According to r²SCAN, Ti<sub>5</sub>Ge<sub>2</sub>Ta<sub>2</sub>N<sub>10</sub> (space group P-3m1) has a density ρ of 7.43 g/cc, an energy relative to the most stable decomposition products of 65 meV per atom, a cohesive energy of 6.35 eV per atom and a N(E<sub>F</sub>) of 0.23 per eV per atom.
According to r²SCAN, the (10-11) surface of BaSnO<sub>3</sub> (space group P6<sub>3</sub>/mmc) (remark: may be polar) has a surface energy per unit area of 1.41 J/m².
At the r²SCAN level, ZnUO<sub>4</sub> (space group Pbcn) shows a r2SCAN-calculated ε<sub>inf</sub> of 5.58.
At the r²SCAN level, Y<sub>2</sub>FeGaO<sub>6</sub> (space group P31m) shows a ΔH<sub>f</sub> of -2.89 eV per atom.